Computed values

Calculations on a (110) film of Mg8La (about 14 Å thick ({100} on the underlying cubic axes), with Ca for the outermost Mg) with DFT-HSE06 yield an electron work function of 3.14 eV.